Simulation summary

Crystal	Symmetry	System	Functional	Remark	Result
amorphous In-Ga-Zn-O (In:Ga:Zn = 2:1:2)	-	O atom (bonded to 1 In, 1 Ga and 2 Zn; 3.18 Å from the defect) at interstitial H (charge -1; as H on metal; nearest metals Zn at 1.7 Å, Zn at 1.8 Å, In at 3.0 Å, Ga at 3.0 Å and In at 3.2 Å)	LAK on r2SCAN geometries	such values missed their lab check; a learned potential made the glass; usually not the lowest form at this charge	quadrupole coupling C_Q of ¹⁷O 2.74 MHz
diamond cubic Si	Fd-3m	Zn on Si's site next to interstitial Li, charge 0, spin 1/2, about C1 symmetry, nucleus: Si with 4 Si at 2.36 to 2.37 Å, 7.69 Å from the atom with the most spin	r2SCAN on HSE06 geometries	probably depends on the cell's size; the isotropic part lacks core polarization	isotropic ²⁹Si hyperfine coupling a -9.05 MHz; axial ²⁹Si hyperfine coupling b (A∥ = a + 2b) -3.13 MHz